Computed values

Crystal & Symmetry & Case & Theory & Remark & Result \\
\hline
diamond cubic Si & - & N–Sb complex (N$_{\mathrm{i}}$–Sb$_{\mathrm{Si}}$), charge +1, spin 1/2, about Cs symmetry, nucleus: Si with 3 Si at 2.34 to 2.36 Å and 1 Sb at 2.66 Å, 5.89 Å from the atom with the most spin & HSE06 & sensitive to the k-mesh & atomic spin population (Voronoi partitioning) 0.107 electrons; local s-channel spin population (PAW-sphere projection) 0.009 electrons; PAW-sphere p spin population of the atom 0.040 electrons \\
gas-phase dissociative electron attachment e⁻ + WO2Et2 → W(O)Et2⁻ (rearranged) + O & - & - & r2SCAN-D4//ωB97X-D3(BJ) & not checked against measurements & 0 K thermochemical limit for the reaction 5.68 eV \\
TaC & Fm$\bar{3}$m & O randomly substituted for C, 12.0 per 100 lattice sites, or 24% of the C sites & r2SCAN on PBEsol geometries & - & g(E$_{F}$), electronic density of states per atom at the Fermi level 0.31 states/(eV atom) \\
CsCl-type RhZn & - & r2SCAN structure & HSE06 & - & G/A (ballistic) across (001) 1.06 ×10¹⁵ S/m²; G/A (ballistic) across (110) 1.01 ×10¹⁵ S/m²; G/A (ballistic) across (111) 1.01 ×10¹⁵ S/m² \\
aqueous cleavage of the Si-N bond of SiF-NH at a corner of the cage Si4(NH)6, whose other corners bear H (a cluster model of silicon nitride) by water & - & 3 further explicit waters, in pure water, associative path & PBE0-D3(BJ)/SMD//B3LYP-D4 & this method missed its lab check; ωB97M-V's Si-N barriers are far below those from measured etch rates & Δ‡G at 25 °C (greatest increase from the reactants or any preceding local minimum) 68.4 kJ/mol; log10 k (Eyring, per bond, k in s⁻¹, 25 °C, pure water) 0.8 \\
third intermediate in the aqueous cleavage of the Si-Ge bond of SiH(GeH3)2-GeH3 (a cluster model of SiGe) by HF2⁻ & - & 3 further explicit waters, etchant at 1 mol/L, associative path; at this point: with the bond broken and a new group on the center & ωB97M-V/SMD//B3LYP-D4 & - & IAO partial charge of the central Si 0.89 e; leaving Ge atom charge (IAO) -0.38 e \\
the gas-phase dissociation NbO(OH)2⁺ → Nb(OH)2⁺ + O & - & - & ωB97M-V//ωB97X-D3(BJ) & not checked against measurements; unsure, as CCSD(T) disagrees & E$_{diss}$ at 0 K 6.44 eV \\
1H-WS$_{2}$ monolayer, free-standing, with one top-side S point vacancy and one Al atom & - & - & r2SCAN+rVV10 & not checked against measurements; assumes that the spin changes freely & activation energy for passing through the sheet from above, starting from the landing site 4.89 eV; crossing barrier from the lower face to the upper face, with the landed adatom as initial state 4.19 eV \\